DFT results

PBEsol+DMFT gives a (100) film of Ti3PdAl2 (about 10 Å thick ({110} on the underlying tetragonal axes), with Ga for the outermost Al) a largest lasting moment of a d shell in the paramagnet of 0.621 μB, a largest instantaneous moment of a d shell of 1.753 μB and a mass enhancement of the quasiparticles of 1.470.
PBEsol+DMFT predicts that the (110) surface of MnFeAs (No. 216) (d_slab = 5.7 Å) has a largest lasting moment of a d shell in the paramagnet of 3.257 μB and a largest instantaneous moment of a d shell of 3.478 μB.
PBEsol+DMFT predicts that Sn_Cr (site 1 of 2) in WMo2CrN4 (No. 156) (16.7% Sn-doped) has a largest lasting moment of a d shell in the paramagnet of 2.529 μB and a largest instantaneous moment of a d shell of 3.042 μB.
PBEsol+DMFT gives the (100) surface of CaRuIrSi2 (I-4m2) (4.1 Å film) a largest lasting moment of a d shell in the paramagnet of 0.153 μB, a largest instantaneous moment of a d shell of 1.427 μB and a mass enhancement of the quasiparticles of 1.110.
PBEsol+DMFT predicts that Cr3Si-type Mo3Si has a largest lasting moment of a d shell in the paramagnet of 0.042 μB, a largest instantaneous moment of a d shell of 1.739 μB and a mass enhancement of the quasiparticles of 1.095.
PBEsol+DMFT predicts that Na_Ni in awaruite (Ni3Fe) (sublattice concentration 1/24) has a largest lasting moment of a d shell in the paramagnet of 2.597 μB and a largest instantaneous moment of a d shell of 2.785 μB.
PBEsol+DMFT predicts that Mg_Mn in MnNi6Sb (No. 187) (25% Mg-doped) (remark: not the ground state) has a largest lasting moment of a d shell in the paramagnet of 3.648 μB and a largest instantaneous moment of a d shell of 3.785 μB.
PBEsol+DMFT predicts that CrMnO2F2 (No. 65) has a largest lasting moment of a d shell in the paramagnet of 3.937 μB and a largest instantaneous moment of a d shell of 3.998 μB.
PBEsol+DMFT predicts that Ni3C (No. 182) has a largest lasting moment of a d shell in the paramagnet of 0.065 μB and a largest instantaneous moment of a d shell of 1.055 μB.
PBEsol+DMFT gives Fe4Ir2GaGe (No. 115) a largest lasting moment of a d shell in the paramagnet of 2.562 μB and a largest instantaneous moment of a d shell of 2.770 μB.
PBEsol+DMFT predicts that In_Si (next to 1 Mo, 5 Pt and 2 Si) in MoPt2Si3 (No. 26) (sublattice concentration 1/12) has a largest lasting moment of a d shell in the paramagnet of 0.064 μB and a largest instantaneous moment of a d shell of 1.689 μB.
PBEsol+DMFT gives MgNi2P2 (I4/mmm) a largest lasting moment of a d shell in the paramagnet of 0.042 μB and a largest instantaneous moment of a d shell of 0.954 μB.